compound  system  functional  remark  ¹⁷O quadrupole coupling C_Q (eQV_zz/h) [MHz]
amorphous InGaZnO4 (a-InGaZnO4)  O atom (bonded to 2 In, 1 Ga and 1 Zn at 1.84 to 2.29 Å), no defects, quench #3  LAK on r2SCAN geometries  such values missed their lab check; a learned potential made the glass  -1.52